Computed values

At the r2SCAN+rVV10 level, K3GdI3Br3 (R3) shows a shear modulus of 4 GPa and a Young's modulus of 11 GPa.